* amorphous SiO<sub>2</sub> with 4.1 OH/nm², triethylaluminium adsorbed, 1.45 nm² cell, gas at 10 Pa: transition-state theory on HSE06-D3(BJ)//r2SCAN+rVV10 (remark: not checked against measurements; one patch of a glass that a learned potential made; the slab has a lower form) lg θ<sub>eq</sub> for molecular adsorption at 250 °C, with no reactions considered -4.4